Calculated properties

According to HSE06 hybrid DFT, an O vacancy near the interface of HfO2 on GaN(0001) (0.8 Å into the amorphous HfO2 from interface 1, the Ga face, (0001), of GaN against HfO2, at a site bonded to 1 Ga + 2 Hf, Fermi level at the VBM of GaN, against O2 molecules) (remark: one site in one model; not checked against measurements) has a formation energy, charge state -1 of 9.23 eV and a formation energy, charge state -2 of 13.47 eV.

According to rev-vdW-DF2, the AlH(CH₃) adsorbate on the NiAl(110) slab with mixed Al–Ni termination and a pre-existing adlayer of 5.3 CH₃ units per nm² (0.94 nm² cell) (remark: this method missed its lab check on clean surfaces) has an E_form (ref. Al(s), CH₄(g)) of -0.55 eV and a shift in adsorption energy vs. the clean surface (positive if weaker) of -0.06 eV.

At the HISS level, an O vacancy near the polar 4H-SiC/SiO₂ interfaces (model 3) (4.4 Å into the amorphous SiO2 from interface 2, the C face, (000-1), of 4H-SiC against SiO2, at a site bonded to 2 Si, Fermi level at the VBM of 4H-SiC, against O2 molecules) (remark: one site in one model; not checked against measurements) shows a formation energy, charge state +2 of 6.02 eV, a formation energy, charge state +1 of 6.87 eV and a formation energy, charge state 0 of 5.67 eV.

At the optB88-vdW//rev-vdW-DF2 level, the CCCHCC adsorbate on the Al/Ru-terminated RuAl(110) facet (remark: the same calculation in rev-vdW-DF2 missed its lab check) shows an E_f (vs. CH₄(g), H₂(g)) of 6.89 eV.

According to RPBE//rev-vdW-DF2, atomic O adsorbed on Ru(0001) precovered with 1.3 cod per nm² (1.59 nm² cell, cod: 1,5-cyclooctadiene) (remark: the same calculation in rev-vdW-DF2 missed its lab check on clean surfaces) has an E_f (vs. H₂O(g), H₂(g)) of -0.09 eV.

According to RPBE//rev-vdW-DF2, CC(O)O/Ir(100) (remark: the same calculation in rev-vdW-DF2 missed its lab check) has a formation energy (gas-phase references: CH₄, H₂O, H₂) of 4.02 eV.

At the rev-vdW-DF2 level, the CH₂CC adsorbate on the Hf/N-terminated HfN(100) facet (remark: this method missed its lab check) shows an E_f (vs. CH₄(g), H₂(g)) of 3.85 eV.

According to optB86b-vdW on r²SCAN geometries, neutral V_{Mo} in AlMo₃ (space group Pm3̄n) (rich limits set by the pure elements or spontaneous vacancies, ignoring other compounds) (remark: not checked against measurements) has a defect formation energy (Mo-rich) of 3.20 eV and a defect formation energy (Al-rich) of 2.90 eV.

At the optB88-vdW//rev-vdW-DF2 level, a single H atom bound to the Al/Rh-terminated RhAl(110) slab already bearing 7.9 P adatoms per nm² (1.01 nm² cell) (remark: the same calculation in rev-vdW-DF2 missed its lab check on clean surfaces; the surface itself rearranges; the layer rearranges into a lower form than its reference; the search may have missed a lower arrangement of the layer) shows a formation energy relative to H₂(g) of 0.03 eV and a shift in adsorption energy vs. the clean surface (positive if weaker) of 0.46 eV.

According to rev-vdW-DF2, Zr(CH3O)(MeCp)(CH3) adsorbed on Si-terminated ZrSi2(021) (axes c < a < b) (remark: this method missed its lab check) has a reaction energy to form it from solid zirconium and gaseous CH₄, H₂O and H₂ of 3.64 eV.

According to rev-vdW-DF2, O adatom on Mo(321) precovered with 3.6 N(CH₃)₂ per nm² (1.11 nm² cell) (remark: this method missed its lab check on clean surfaces) has an E_f (vs. H₂O(g), H₂(g)) of -1.75 eV and a shift in adsorption energy vs. the clean surface (positive if weaker) of 0.07 eV.

According to RPBE//rev-vdW-DF2, RuH(PF₃)₂ on Ru/Si-terminated CsCl-type RuSi(110) precovered with 12.3 Si atoms per square nanometre (0.97 nm² cell) (remark: the same calculation in rev-vdW-DF2 missed its lab check on clean surfaces; the surface itself rearranges) has a reaction energy to form it from solid ruthenium and gaseous HF, PH₃ and H₂ of -3.58 eV and a shift in adsorption energy vs. the clean surface (positive if weaker) of -0.40 eV.